First-principles data

crystal  system  method  remark  shortest bond from adsorbate O to surface Hf [Å]  shortest bond from adsorbate Si to surface O [Å]  largest change in Si-O bond length on adsorption [Å]  largest change in C-O bond length on adsorption [Å]
Si(OEt)4 adsorbed on amorphous HfO2 with 6.7 OH per nm²  adsorbed without dissociation, 0.84/nm²  r2SCAN+rVV10  one small patch, and a learned potential made the glass; a bond of the surface opens  2.25  1.88  0.098  0.023